{"formula": "CuAsS", "sg": "P-3m1, no. 164", "xc": "PET-OMat-S (machine-learned potential)", "remark": "without LO-TO splitting", "highest phonon wavenumber at q = 0 (without LO–TO splitting) [cm-1]": 341}
{"formula": "Ag3TaSe2Te2", "sg": "Cmm2", "xc": "r²SCAN", "remark": "without LO-TO splitting", "highest phonon wavenumber at q = 0 (without LO–TO splitting) [cm-1]": 255}
{"formula": "Sc4HfTiIn6", "sg": "I4/mmm", "case": "+1.5% biaxial strain in the (001) plane", "xc": "r²SCAN", "remark": "without LO-TO splitting", "highest phonon wavenumber at q = 0 (without LO–TO splitting) [cm-1]": 238}
{"formula": "ZrHfGe2O8", "sg": "Immm, no. 71", "case": "under 5 GPa pressure", "xc": "SG4", "remark": "without LO-TO splitting", "highest phonon wavenumber at q = 0 (without LO–TO splitting) [cm-1]": 818}
{"formula": "ordered Hf0.5Zr0.5O2", "sg": "Cmmm, no. 65", "xc": "PBEsol", "remark": "without LO-TO splitting", "highest phonon wavenumber at q = 0 (without LO–TO splitting) [cm-1]": 784}
{"formula": "calcium tin nitride (Ca4SnN4)", "sg": "P-1, no. 2", "xc": "PET-OMat-S (machine-learned potential)", "remark": "without LO-TO splitting", "highest phonon wavenumber at q = 0 (without LO–TO splitting) [cm-1]": 594}
{"formula": "In2SbGaAlAs5", "sg": "Cm", "case": "+4.5% uniaxial strain along [001]", "xc": "SevenNet-0 (machine-learned potential)", "remark": "without LO-TO splitting", "highest phonon wavenumber at q = 0 (without LO–TO splitting) [cm-1]": 291}
{"formula": "K2PtCl6-type Rb2PbCl6", "case": "in the Rb2PoCl6 lattice", "xc": "PBEsol", "remark": "without LO-TO splitting", "highest phonon wavenumber at q = 0 (without LO–TO splitting) [cm-1]": 267}